First-principles data

Formula, Space group, Case, Functional, Remark, Result
isolated slab with 3 metal-atom layers built from bulk ferroelectric Pca21 ZrO2 in the (001) orientation, -, "polar c axis, bare surfaces", r²SCAN+rVV10, not checked against measurements; it may have no barrier to the lower form; only metastable, mean metal–ligand bond distance ⟨d⟩ in metal layer 1 numbered from the positive polar face 2.035 angstrom; mean metal–ligand bond distance ⟨d⟩ in metal layer 2 numbered from the positive polar face 2.116 angstrom; mean metal–ligand bond distance ⟨d⟩ in metal layer 3 numbered from the positive polar face 2.083 angstrom
a-Ga-Zn-O (cation ratio Ga:Zn = 1:5), -, "Zn atom (bonded to 4 O; 3.10 Å from the defect) at an O vacancy (charge 0; the missing O was bonded to 2 Ga and 1 Zn; nearest metals Ga at 1.3 Å, Ga at 1.5 Å, Zn at 2.6 Å, Zn at 3.1 Å and Zn at 3.1 Å)", r²SCAN, such values missed their lab check; a learned potential made the glass, ⁶⁷Zn C_Q 11.2 MHz; EFG asymmetry parameter η 0.11
diffusion of the Ge interstitial or interstitialcy along the Σ13 (510)[001] symmetric tilt grain boundary in diamond-cubic Si, -, charge state 0, r²SCAN, not checked against measurements, "migration barrier along [001] 0.88 eV; migration barrier along [1-50] 1.05 eV; lowest-direction migration energy relative to bulk 0.42 eV; migration barrier in the easiest direction minus the bulk's, plus the segregation energy -1.44 eV"
the first intermediate in the aqueous cleavage of the B-N bond of B(NH2)(OH)-NHB(NH2)2 (a cluster model of boron nitride) by water, -, "3 further explicit waters, in pure water, associative path; at this point: adduct", ωB97M-V/SMD//B3LYP-D4, -, WBI(B–N_leaving) 0.88; net atomic charge of the boron centre from intrinsic atomic orbitals 0.80 e; IAO charge q(N) of the leaving atom -0.86 e
single H atom on a pristine freestanding 1H-WS2 monolayer, -, -, rev-vdW-DF2 on r²SCAN+rVV10 geometries, "r2SCAN+rVV10 missed the one such barrier measured; bonds of the sheet break open; the atom probably desorbs more easily than it passes; partly strain, at r2SCAN+rVV10's lattice constant", activation barrier for migration from the landing site through the 2D layer 0.90 eV
3-atom magnesium cluster supported on the bare (10-10) surface of wurtzite ZnO, -, without surface reaction, rev-vdW-DF2, "the same calculation in r2SCAN+rVV10 missed its lab check; a larger cell may hold a lower, longer shape; rests on an intact structure that is metastable against reacting with the surface", "heaped or upright form energy, taken relative to the flat-lying form 0.49 eV"
HfSiO4, I41/amd, "B on Si's site next to P on Si's site, charge +1, spin 1/2, about Cs symmetry, nucleus: B with 4 O at 1.45 to 1.62 Å, part of the defect, 1.62 Å from the atom with the most spin", HSE06, -, CQ(¹¹B) 1.69 MHz; EFG asymmetry parameter η 0.18; net unpaired spin inside the atomic Voronoi polyhedron -0.014 electrons; spin-up minus spin-down s occupation in the atom's PAW sphere -0.003 electrons; integrated p spin density inside the atomic PAW sphere -0.012 electrons
zinc blende Si0.5Ge0.5, -, "substitutional sulfur impurity at the silicon site, an ordered alloy, charge 0, Td symmetry, atom: the defect's S, with 4 Ge as neighbours", r²SCAN, the cell may be too small; may depend on the cell's size and k-points, largest eigenvalue of the on-site force-constant matrix (all other atoms held fixed) 3.91 eV/Å²; middle eigenvalue of the on-site force-constant matrix with all other atoms held fixed 3.89 eV/Å²; self-force constant along the softest principal axis with the rest of the lattice frozen 3.86 eV/Å²
CH2CHCCH* dissociation to CHCHCCH* + H* at the (100) surface of iridium, -, -, optB88-vdW//rev-vdW-DF2, not checked against measurements, energy of reaction with all species adsorbed separately -0.23 eV
amorphous GeSe2, -, "reaction Se-Se + CH3OH → Se-OCH3 + H-Se of one molecule with one Se-Se bond, at one 2.34 Å bond picked as typical, with the attacked Se bonded to 1 Se and 1 Ge, and the leaving Se to 1 Se and 1 Ge at an angle of 98° to the bond, with the molecule beside it, before it reacts", r²SCAN+rVV10, a learned potential made the glass, distance of the leaving Se from the Se under attack 2.34 angstrom; distance between the attacked Se and the O of the molecule 3.41 angstrom; r(O_mol···H_transferred) 0.97 angstrom; distance between the leaving Se and the transferred H 5.12 angstrom
amorphous oxide with a metal composition of In:Ga:Zn = 4:1:1, -, "O atom (bonded to 3 In and 1 Ga at 1.96 to 2.44 Å), quenched sample no. 6, free of defects", LAK on r²SCAN geometries, such values missed their lab check; a learned potential made the glass, C_Q(¹⁷O) 3.19 MHz
beta-Ga2O3, C2/m, "Ca on Ga's site next to interstitial Ga, charge +1, spin 1/2, on the Ga site with 6 O at a mean 2.00 Å, about C1 symmetry, nucleus: Ga with 4 O at 1.82 to 2.12 Å and 1 Ga at 2.47 Å, part of the defect and with the most spin", DD-PBE0 on HSE06 geometries, this charge is never the stable one; the isotropic part lacks core polarization, Fermi contact term for ⁶⁹Ga 2147 MHz; anisotropic part (A∥ − a_iso)/2 of the ⁶⁹Ga hyperfine interaction 74.7 MHz
"Bi on C(111) diamond fully capped with H (one per top C atom), single-adatom limit", -, -, transition-state theory on HSE06//r²SCAN+rVV10, "the same calculation in r2SCAN+rVV10 missed its lab check on barriers; a barrier under about 0.01 eV isn't resolved; the prefactor is assumed, and may be tenfold off; only a scale, as the barrier is under 3 kT", single-path hopping rate in the most favorable direction at 25 °C 6.2e+12 s⁻¹; single-path hopping rate in the most favorable direction at 100 °C 7.8e+12 s⁻¹; single-path hopping rate in the most favorable direction at 250 °C 1.1e+13 s⁻¹; single-path hopping rate in the most favorable direction at 400 °C 1.4e+13 s⁻¹
N1 Nb2, P-31m, "F_i diffusion, along the fastest axis, parallel to the (001) plane, HF and H2 partial pressures of 1 bar each, dilute-solution approximation, compound formation neglected", PBEsol + harmonic transition-state theory on rescaled r²SCAN geometries and vibrations, "not checked against measurements; one hop wasn't confirmed by a DFT saddle, so a barrier may be higher", log10 permeability in atoms/(m·s) at 100 °C -22.6; log10 permeability in atoms/(m·s) at 400 °C -4.9; log10 permeability in atoms/(m·s) at 800 °C 3.4
Si36O75H6 model of amorphous SiO2 with a 1:6 OH-to-Si ratio, -, "reaction Si-O + CH3OH → Si-OCH3 + H-O of one molecule with one Si-O bond, one bond chosen as representative, 1.62 Å long, coordination 4 O at the attacked Si and 2 Si at the leaving O, angle at that O 128°", r²SCAN+rVV10, the glass is a bond-switching model, ZPVE contribution to the reactant-complex energy (w.r.t. the infinitely separated molecule and glass) 0.13 eV; ZPE-corrected minus uncorrected reaction energy (both measured from the free gas and the empty glass) 0.10 eV
gaseous Ru(allyl)2(cod), -, "name: bis(allyl)(1,5-cyclooctadiene)ruthenium", G0W0@ωB97X-D3(BJ)//ωB97X-D3(BJ), not checked against measurements, "ionization energy of occupied level 31, counted from the highest, degenerate levels grouped 24.7 eV; ionization energy of occupied level 32, counted from the highest, degenerate levels grouped 25.7 eV"
quartz (SiO2), P3_221, "substitutional nitrogen impurity at the oxygen site neighboring a substitutional hafnium impurity at the silicon site, charge +1, spin 1, about C1 symmetry, nucleus: O with 1 Si at 1.62 Å and 1 Hf at 1.91 Å, 2.73 Å from the atom with the most spin", r²SCAN on HSE06 geometries, in a test radical the isotropic part was over 25% off the all-electron value, Fermi contact hyperfine coupling a_iso of ¹⁷O -7.67 MHz; uniaxial hyperfine constant b of the oxygen-17 nucleus (A∥ = a + 2b) -3.98 MHz
monoclinic HfO2, P21/c, "Nb on Hf's site next to Zr on Hf's site, charge +1", r²SCAN, such values missed their lab check, "O 1s XPS binding energy shift from the pristine host (initial-state approximation, one atom 1.2 Å away from the defect center) 0.96 eV; O 1s XPS binding energy shift from the pristine host (initial-state approximation, one atom 1.4 Å away from the defect center) 0.47 eV; O 1s XPS binding energy shift from the pristine host (initial-state approximation, one atom 2.5 Å away from the defect center) 0.22 eV; O 1s XPS binding energy shift from the pristine host (initial-state approximation, one atom 2.6 Å away from the defect center) 0.53 eV; initial-state O 1s ΔBE referenced to the defect-free host (1 atom, distance to defect center 2.8 Å, algebraic minimum over 2 nonequivalent sites at that distance) 0.19 eV; initial-state O 1s core-level shift (CLS, binding-energy scale) from pristine bulk for one atom in the shell 2.8 Å from the defect center, higher in value of the shell's 2 site classes 0.53 eV"
the reaction Al(C2H5)F* → AlF* + C2H5* on Al/Ru-terminated RuAl(110), -, -, harmonic transition-state theory on optB88-vdW//rev-vdW-DF2, the same calculation in rev-vdW-DF2 missed its lab check on barriers, log10(kf/s⁻¹) at 200 °C 10.6; log10(kf/s⁻¹) at 300 °C 10.9; log10(kf/s⁻¹) at 400 °C 11.1; log10 of the backward rate constant in site⁻¹ s⁻¹ at 300 °C and unit coverages 9.1
an extra Zn atom in amorphous GeO2, -, "charge 0, mean over cells' lowest sites", r²SCAN, this method missed its lab check; a learned potential made the glass, dNN of Zn 1.83 angstrom
sublimation 1/2 In2(mmp)2(Me)4(s) → InC7H17O2(g), -, P21/c molecular crystal with 2 formula units in the primitive unit cell, r²SCAN-D4//rev-vdW-DF2, the same calculation in rev-vdW-DF2 missed its lab check on differences between like compounds, heat of sublimation at 298 K 139.8 kJ/mol
HCO adsorbed on Si-terminated Mo3Si(110) precovered with 17.7 Si per nm², -, 1.35 nm² cell, rev-vdW-DF2, the surface itself rearranges; the search may have missed a lower arrangement of the layer, shortest C–Si bond length between adsorbate and surface 1.98 angstrom; shortest O–Si bond length between adsorbate and surface 1.70 angstrom; r(C–H) within the adsorbate 1.10 angstrom; r(C–O) within the adsorbate 1.41 angstrom
the second intermediate in the aqueous cleavage of the Ge-Si bond of GeH(OH)2-SiH3 (a cluster model of SiGe) by water (helped by NH3), -, "3 further explicit waters, etchant at 1 mol/L, associative path; at this point: with the bond broken and a new group on the center", ωB97M-V/SMD//B3LYP-D4, -, net atomic charge of the germanium centre from intrinsic atomic orbitals 1.48 e; IAO charge q(Si) of the leaving atom -0.29 e
O vacancy near the a-Al2O3/SnO(001) interface, -, "7.6 Å into the SnO from interface 2, at a site bonded to 4 Sn, Fermi level at the VBM of SnO, against O2 molecules", HSE06+D3(BJ), one site in one model; not checked against measurements, formation energy (q = +1) 4.16 eV; formation energy (q = 0) 4.09 eV
volume diffusion of copper in ruthenium, -, -, r²SCAN, this method missed its lab check, overall diffusion activation energy (migration plus any defect formation) 4.74 eV
the third transition state in the aqueous cleavage of the Si-N bond of Si(NHSiH3)F2-NHSiH3 (a cluster model of silicon nitride) by F⁻ with NH4⁺, -, "3 further explicit waters, etchant at 1 mol/L, its parts already together, associative path; at this point: Si-O forms", ωB97M-V/SMD//B3LYP-D4, -, WBI(Si–N_leaving) 0.48; net atomic charge of the silicon centre from intrinsic atomic orbitals 1.93 e; IAO charge q(N) of the leaving atom -0.93 e; WBI of the forming Si–O bond 0.10
the reaction Ta(NH3)Br5* → TaBr5* + NH3* on N-terminated ε-TaN(10-11), -, -, rev-vdW-DF2, "this method missed its lab check; the path may rise further; only an estimate, as no saddle converged; a reactant or product has no intact minimum; further bonds break past the saddle", activation energy from the adsorbed reactant 0.26 eV
amorphous oxide with a metal composition of In:Ga:Zn = 3:1:1, -, "Zn atom (bonded to 4 O and 1 H; to 4 O without the defect; 1.99 Å from the defect) at an O vacancy with one H 2.2 Å away (charge -1; as H on metal; the missing O was bonded to 4 In; the metals nearest to the vacant site are In at 1.8 Å, In at 2.0 Å, In at 2.4 Å, In at 2.6 Å and In at 3.7 Å)", HSE06 on r²SCAN geometries, "such values missed their lab check; a learned potential made the glass; it may ionize in a larger cell; metals trap two of the electrons, and in HSE06 such forms are almost never as stable as charge +1", ⁶⁷Zn C_Q -14.7 MHz
NH3 on Mo(321) at an initial Cp coverage of 2.4 nm⁻², -, periodic surface cell of 1.67 square nanometres, rev-vdW-DF2, the layer has a lower arrangement that the search missed, sum of net atomic Bader charges over the adsorbate 0.03 e; change in surface work function after adsorption -0.16 eV; harmonic ν_max of the adsorbate 3438 cm⁻¹
wurtzite AlN, P6_3mc, "substitutional hafnium impurity at the aluminum site neighboring a substitutional carbon impurity at the nitrogen site, global-minimum configuration found for each charge state", DD-r²SCAN, not checked against measurements, "relaxation volume in charge state 0 11.1 Å3; formation energy sensitivity to equibiaxial tensile strain in the (001) plane for the defect with charge 0, ∂E_form/∂ε -328 meV/%; slope of defect formation energy vs. axial tensile strain, uniaxial stress in the [100] direction, q = 0 -117 meV/%"
C1 Ta1, Fm-3m, "vacancy-mediated antimony diffusion, substitutional on the Ta site, paired with V_Ta", optB86b-vdW on r²SCAN geometries, not checked against measurements; activation energies built on it missed their lab check, Em (3D) 5.21 eV; energy of the highest solute–vacancy exchange transition state above the lowest-energy solute–vacancy pair 2.66 eV
(2×1)-reconstructed Ge(100) with one H on every dimer atom after H→Br exchange of 0.8 per nm², -, "removal of one surface atom as GeBr(g), in-plane supercell area: 1.28 nm2", r²SCAN+rVV10, not checked against measurements; an upper bound, "removal energy of the most easily removed site found, with surface species providing any ligands 5.16 eV"